Computed values

formula	symmetry	case	theory	remark	result
tetragonal In2Ga2AlP5	I-4m2	lattice fixed to that of In2Ga2AlAs5	DFT-HSE06	-	theoretical min. direct gap 1.456 eV
tetragonal Cs2KRbSe2	P-4m2	-	DFT-r2SCAN	-	theoretical min. direct gap 2.169 eV
Ta2Nb3V	R-3m	-	PBEsol+DMFT	-	largest paramagnetic-state d-shell local moment at long times 0.241 Bohr magnetons; maximum equal-time d-shell moment 1.872 Bohr magnetons; quasiparticle mass enhancement 1.109
orthorhombic GaAlN2	Pmmn	pressurized to 4 GPa	DFT-r2SCAN	without LO-TO splitting	highest optical phonon frequency at Γ 720 1/cm
CsRb2Na3As2	R-3m	-	DFT (LDA)	doubtful: the cell and its end members may not have kept one structure	energy of mixing ΔE_mix (reference states: Cs3Na3As2 and Rb3Na3As2, both in space group R-3m) -11.16 meV per atom
LuScInF7	Amm2	-	r2SCAN+rVV10	-	theoretical min. direct gap 4.634 eV
monoclinic LaYSc2Au4Si4	C2/m	-	vdW-DF2	-	DOS near EF (about ±0.4 eV) 0.518 states/eV per atom
orthorhombic ZrCu2Ni2Ga	Imm2	-0.5% biaxial strain parallel to (001)	HSE12	-	DOS near EF (about ±0.2 eV) 0.431 states/eV per atom; energy relative to the unstrained structure 0.342 meV per atom; mean in-plane stress σ∥ (positive = tensile) -0.989 GPa